orthorhombic ZnB₂CSi in Pmn2₁ was studied in PBEsol, where its density of electronic states g(E) within roughly 0.4 eV on either side of the Fermi level equals 0.130 states/eV per atom.

Within PBE+D3(BJ), monoclinic MoReS₄ in Cm is found to have a density of electronic states g(E) within roughly 0.2 eV on either side of the Fermi level of 0.439 states/eV per atom.

The (001) surface of β-TaNO in P21/c (5.2 Å film) was studied in PBE, where its electron affinity (EA) equals 4.59 eV.

Within LDA, rhombohedral Zn₅Se₄Te in R3m is found to have an elastic-constant Debye temperature T_D of 268.6 K.

Nitrogen on the oxygen site (NO) (next to 3 In and 1 Zn) in tetragonal CdZnIn₄O₈ in I4̄m2 (substituted fraction x = 1/16) was studied in r2SCAN (remark: doubtful), where its maximum atom-resolved spin moment equals 0.529 μB.

A (110)-oriented film of FeAl (iron monoaluminide) (~8 Å thick) was studied in PBEsol, where its density of electronic states g(E) within roughly 0.2 eV on either side of the Fermi level equals 0.977 states/eV per atom, its electron spin polarization in an energy window around E_F equals -58.74 % and its maximum atom-resolved spin moment equals 2.140 μB.

Within PBEsol, a neutral Au-on-Ga antisite in AuGaAl in I-4m2 (under +4.5% of biaxial strain in the (001) plane, 24-atom cell) is found to have a mean radial displacement of the defect's first coordination shell (positive outward) of 0.002 Å and a maximum atomic displacement in the host lattice of 0.112 Å.

NbSiC2 in P63mc was studied in LDA, where its cell volume per atom equals 11.9 Å^3/atom.